(1 1 0)-oriented Mg1 Pt2 Ti1 surface (Fm-3m, No. 225) by RPBE (remark: on (110), C next to Ti, H to Pt and Ti) -> RPBE activation energy for CH4 dissociation from the gas phase 0.921 eV, E_TS for CH4 dissociation in RPBE 0.92 eV
(10-10)-oriented Nb1 S1 surface (P-6m2, No. 187) by RPBE (remark: on the Nb side of (10−10), next to Nb) -> RPBE activation energy for CH4 dissociation from the gas phase 0.81 eV, E_TS for CH4 dissociation in RPBE 0.81 eV, RPBE dissociative adsorption energy of CH4 (adjacent fragments) -0.21 eV
(2 0 -1)-oriented Cu1 Ge3 Nd3 surface (C2/m, No. 12) by RPBE (remark: on (20−1), next to Nd) -> RPBE activation energy for CH4 dissociation from the gas phase 1.439 eV, E_TS for CH4 dissociation in RPBE 1.44 eV, RPBE dissociative adsorption energy of CH4 (adjacent fragments) 0.56 eV
(1 0 0)-oriented Pd2 Y5 surface (C2/c, No. 15) by RPBE (remark: on (100), next to Y) -> RPBE activation energy for CH4 dissociation from the gas phase 0.808 eV, E_TS for CH4 dissociation in RPBE 0.81 eV, RPBE dissociative adsorption energy of CH4 (adjacent fragments) -1.03 eV